First-principles data

We ran GGA-PBE on HoNiSi in Pnma and found that its formation energy from the elements is -0.8 eV/atom.

We ran GGA-PBE on Ti3O2N2H in P-3m1 and found that its formation energy from the elements is -1.9 eV/atom.